Simulation summary

We ran ωB97M-V//ωB97X-D3(BJ) on gaseous InCp3 (name: tris(cyclopentadienyl)indium) and found that its contribution of carbon 2p atomic orbitals to the molecular orbital that loses an electron on vertical ionization is 98 % and its rms radius of the orbital vacated by ionization without geometry relaxation is 2.2 Å.